According to PBE0-D3(BJ) on r2SCAN+rVV10 geometries, one triplet O2 molecule in a-SiO2 (normal density, bond-switching model) (at one cell's lowest site, centred 3.02 Å from the nearest atom of the undisturbed glass, closest contact O to O 3.02 Å) (remark: not checked against measurements; the glass is a bond-switching model; the search can miss sites where the gas takes an electron or reacts) has an incorporation energy E_inc (free-gas reference, negative means bound) of -0.21 eV. At the PBE0-D3(BJ) on r2SCAN+rVV10 geometries level, one H2O molecule in amorphous phase of Al2O3 (at one cell's lowest site, centred 2.1 Å from the nearest atom of the undisturbed glass, closest contact H to O 1.37 Å) (remark: not checked against measurements; a learned potential made the glass; for the intact gas, which may also react with the glass) shows an incorporation energy E_inc (free-gas reference, negative means bound) of -0.67 eV. According to r2SCAN+rVV10, one Xe atom in methylated silica glass (SiCOH) with three Si atoms for every two methyl groups (simulation cell Si27C18O45H54) (at one cell's lowest site, centred 2.93 Å from the nearest atom of the undisturbed glass, closest contact Xe to H 3.29 Å) (remark: not checked against measurements; the glass is a bond-switching model) has an incorporation energy E_inc (free-gas reference, negative means bound) of -0.22 eV and a change in zero-point energy on dissolution of 0.01 eV. According to PBEsol on r2SCAN geometries, a single La impurity atom in glassy SiO2 with 1 OH group to 6 Si (charge +1, Fermi level at mid-gap, mean over cells' lowest sites) (remark: not checked against measurements; the glass is a bond-switching model) has a formation energy with μ_La = E(bulk La) of -3.60 eV and a solution energy referenced to the isolated La atom of -8.35 eV. At the optB86b-vdW on r2SCAN geometries level, a silicon interstitial (Si_{i}) in TiC (titanium carbide) (space group Fm-3m, no. 225) (remark: not checked against measurements) shows a heat of solution of Si from bulk silicon of 5.32 eV. According to RPBE on rescaled r2SCAN geometries, a fluorine interstitial (F_{i}) in Ta2N (ditantalum nitride) (space group P-31m, no. 162) (most stable site, F next to 4 Ta and 3 N, F taken from HF with release of H2) (remark: not checked against measurements) has an E_sol (no ZPE) of 3.01 eV and a solution energy including r2SCAN zero-point energy of 2.99 eV. At the r2SCAN+rVV10 on rescaled r2SCAN geometries level, a hydrogen interstitial (H_{i}) in CuAl2 (copper dialuminide) (space group I4/mcm, no. 140) (most stable site, H taken from H2 gas) (remark: not checked against measurements) shows an E_sol (no ZPE) of 0.40 eV and a solution energy including r2SCAN zero-point energy of 0.45 eV. At the PBEsol on r2SCAN geometries level, a substitutional zirconium impurity at the aluminum site (Zr_{Al}) in TiAl3 (titanium trialuminide) (space group I4/mmm, no. 139) (the lowest of the inequivalent sites, rich limits set by the pure elements or spontaneous vacancies, ignoring other compounds) (remark: not checked against measurements) shows a defect formation energy of dissolved Zr, Ti-rich chemical potentials, bulk Zr reference of -0.07 eV and a defect formation energy of dissolved Zr, Al-rich chemical potentials, bulk Zr reference of 0.47 eV. At the PBEsol on r2SCAN geometries level, an extra Ca atom in amorphous SiO2 (charge 0, mean over cells' lowest sites) (remark: not checked against measurements; a learned potential made the glass) shows a formation energy with μ_Ca = E(bulk Ca) of -0.61 eV and a solution energy referenced to the isolated Ca atom of -2.71 eV. At the r2SCAN+rVV10 level, one Cl2 molecule in borophosphosilicate glass (BPSG) with 3 B and 2 P atoms per 14 Si atoms (Si28B6P4O75 cell) (at one cell's lowest site, centred 2.91 Å from the nearest atom of the undisturbed glass, closest contact Cl to O 2.66 Å) (remark: not checked against measurements; the glass is a bond-switching model) shows an incorporation energy E_inc (free-gas reference, negative means bound) of -0.49 eV and a change in zero-point energy on dissolution of 0.03 eV. At the DD-PBE0 on r2SCAN geometries level, an interstitial Al impurity in hydrogenated silicon carbonitride dielectric (amorphous SiCN:H, [H] = 21 at.%) (charge 0, mean over cells' lowest sites) (remark: not checked against measurements; the glass is a bond-switching model; the guest binds to a flaw of the glass in some cells; an electronic state is unsure) shows a solution energy referenced to the isolated Al atom of -5.50 eV. According to RPBE on rescaled r2SCAN geometries, F at a vacancy trap on the Mo sublattice of Mo3Al (space group Pm-3n, no. 223) (F next to 1 Al and 2 Mo, including the vacancy's formation, F taken from F2 gas, removed Mo referred to the pure element) (remark: not checked against measurements) has an E_sol (no ZPE) of 1.57 eV and a solution energy including r2SCAN zero-point energy of 1.59 eV. According to rev-vdW-DF2 on r2SCAN+rVV10 geometries, one Ar atom in amorphous phase of Si3N4 (at one cell's lowest site, centred 2.55 Å from the nearest atom of the undisturbed glass, closest contact Ar to N 2.68 Å) (remark: not checked against measurements; a learned potential made the glass) has an incorporation energy E_inc (free-gas reference, negative means bound) of 1.21 eV. According to PBEsol on r2SCAN geometries, an excess Na atom in borophosphosilicate glass with B/Si = 3/14 and P/Si = 2/14 (charge +1, Fermi level at mid-gap, mean over cells' lowest sites) (remark: not checked against measurements; the glass is a bond-switching model) has a formation energy with μ_Na = E(bulk Na) of -2.19 eV and a solution energy referenced to the isolated Na atom of -3.34 eV. At the rev-vdW-DF2 on r2SCAN+rVV10 geometries level, one HCl molecule in amorphous carbon-doped silicon oxide (SiCOH) with a methyl/Si molar ratio of unity (represented by Si22C22O33H66) (at one cell's lowest site, centred 2.69 Å from the nearest atom of the undisturbed glass, closest contact H to O 1.84 Å) (remark: not checked against measurements; the glass is a bond-switching model) shows an incorporation energy E_inc (free-gas reference, negative means bound) of -0.46 eV. At the r²SCAN level, a substitutional copper impurity at the carbon site (Cu_{C}) in Ta2AlC (space group P6_3/mmc, no. 194) (remark: not checked against measurements) shows a dissolution energy of Cu with bulk Cu and diamond as reference states of 5.13 eV. According to r2SCAN+rVV10 on r2SCAN geometries, an interstitial metal atom, Co, in organosilicate low-k dielectric (SiCOH) with [CH3]/[Si] = 2/3 (charge +1, Fermi level at mid-gap, mean over cells' lowest sites) (remark: not checked against measurements; the glass is a bond-switching model) has a formation energy with μ_Co = E(bulk Co) of 2.66 eV and a solution energy referenced to the isolated Co atom of -2.23 eV. According to PBEsol on rescaled r2SCAN geometries, O at a vacancy trap on the Si sublattice of CoSi (cobalt monosilicide) (space group P2_13, no. 198) (O next to 1 Si and 3 Co, including the vacancy's formation, O taken from O2 gas, removed Si referred to the pure element) (remark: not checked against measurements) has an E_sol (no ZPE) of 2.20 eV and a solution energy including r2SCAN zero-point energy of 2.24 eV. At the r2SCAN+rVV10 on rescaled r2SCAN geometries level, interstitial Cl in Rh (space group Fm-3m) (most stable site, Cl next to 6 Rh, Cl taken from HCl with release of H2) (remark: not checked against measurements; the small cell strains the interstitial, raising its energy) shows an E_sol (no ZPE) of 6.22 eV and a solution energy including r2SCAN zero-point energy of 6.24 eV. According to rev-vdW-DF2 on r2SCAN+rVV10 geometries, one HF molecule in non-crystalline SiCN hydrogenated to 21 at.% H (cell formula Si46N32C26H28) (at one cell's lowest site, centred 2.22 Å from the nearest atom of the undisturbed glass, closest contact H to N 1.60 Å) (remark: not checked against measurements; the glass is a bond-switching model; for the intact gas, which may also react with the glass) has an incorporation energy E_inc (free-gas reference, negative means bound) of -0.72 eV. At the r2SCAN+rVV10 on rescaled r2SCAN geometries level, interstitial Cl in Ru (space group P63/mmc) (most stable site, Cl taken from Cl2 gas) (remark: not checked against measurements; the small cell strains the interstitial, raising its energy) shows an E_sol (no ZPE) of 6.73 eV and a solution energy including r2SCAN zero-point energy of 6.80 eV. At the RPBE on rescaled r2SCAN geometries level, S trapped at a vacancy in Mo (space group Im-3m) (S next to 13 Mo, including the vacancy's formation, S taken from S2 gas) (remark: not checked against measurements) shows an E_sol (no ZPE) of 0.89 eV and a solution energy including r2SCAN zero-point energy of 0.90 eV. According to PBEsol on rescaled r2SCAN geometries, a nitrogen interstitial (N_{i}) in NiAl (nickel monoaluminide) (space group Pm-3m, no. 221) (most stable site, N taken from NH3 with release of H2) (remark: not checked against measurements) has an E_sol (no ZPE) of 2.52 eV and a solution energy including r2SCAN zero-point energy of 2.11 eV. According to r2SCAN+rVV10 on r2SCAN geometries, an extra Na atom in silicon-rich hydrogenated amorphous silicon nitride (SiN:H) with 13% H (charge 0, mean over cells' lowest sites) (remark: not checked against measurements; the glass is a bond-switching model; charge or spin leaves the guest in some cells) has a formation energy with μ_Na = E(bulk Na) of -0.37 eV and a solution energy referenced to the isolated Na atom of -1.50 eV. At the optB86b-vdW on r2SCAN geometries level, interstitial Mn in TaSi2 (space group P6222) (remark: not checked against measurements) shows a heat of solution of Mn from bulk manganese of 1.84 eV. At the RPBE on rescaled r2SCAN geometries level, interstitial F in RuAl (space group Pm-3m) (most stable site, F next to 2 Al and 2 Ru, F taken from F2 gas) (remark: not checked against measurements) shows an E_sol (no ZPE) of 1.35 eV and a solution energy including r2SCAN zero-point energy of 1.38 eV. At the r²SCAN level, O at a vacancy trap on the Ti sublattice of TiSi2 (titanium disilicide) (space group Cmcm, no. 63) (O next to 3 Si, including the vacancy's formation, O taken from H2O with release of H2, removed Ti referred to the pure element) (remark: not checked against measurements) shows an E_sol (no ZPE) of 3.70 eV and a ZPE-corrected solution energy of 3.49 eV. According to r²SCAN, B at a vacancy trap on the C sublattice of TaC (tantalum carbide) (space group Fm-3m, no. 225) (B next to 6 Ta, including the vacancy's formation, B taken from α-rhombohedral B, removed C referred to the pure element) (remark: not checked against measurements) has an E_sol (no ZPE) of -0.04 eV. At the r2SCAN+rVV10 level, one Ne atom in a-SiO2 with OH:Si = 1:6 (Si36O75H6 cell) (at one cell's lowest site, centred 3.15 Å from the nearest atom of the undisturbed glass, closest contact Ne to O 3.15 Å) (remark: not checked against measurements; the glass is a bond-switching model) shows an incorporation energy E_inc (free-gas reference, negative means bound) of -0.17 eV and a change in zero-point energy on dissolution of 0.01 eV. At the r²SCAN level, an Ag substitutional on N in molybdenum mononitride (space group #62) (Δμ_i ≤ 0 and vacancy E_f ≥ 0 as the only bounds on the rich limits, no limits from other compounds) (remark: not checked against measurements; the perfect host can distort, which makes this less sure) shows a defect formation energy of dissolved Ag, Mo-rich chemical potentials, bulk Ag reference of 7.02 eV and a defect formation energy of dissolved Ag, N-rich chemical potentials, bulk Ag reference of 8.04 eV. At the PBE0-D3(BJ) on r2SCAN+rVV10 geometries level, one NH3 molecule in amorphous Si:H at 10 at.% H concentration (cell composition H12Si108) (at one cell's lowest site, centred 2.73 Å from the nearest atom of the undisturbed glass, closest contact H to H 1.85 Å) (remark: not checked against measurements; a learned potential made the glass; bonds of the glass change) shows an incorporation energy E_inc (free-gas reference, negative means bound) of -1.26 eV. According to PBE0-D3(BJ) on r2SCAN+rVV10 geometries, one Kr atom in amorphous Si4O5N2 (at one cell's lowest site, centred 2.86 Å from the nearest atom of the undisturbed glass, closest contact Kr to O 2.96 Å) (remark: not checked against measurements; a learned potential made the glass) has an incorporation energy E_inc (free-gas reference, negative means bound) of 0.04 eV.